Calculations on the Ge_As defect in tetragonal SrCuNiAs2 (I-4m2) (substituted fraction x = 1/10) with PBEsol yield a mean density of states in a window of roughly ±0.4 eV centred on EF of 0.395 states/eV per atom. With r2SCAN, we obtain for a 2D form of ordered Bi2Se0.5Te2.5 an electron affinity (EA) of 4.38 eV.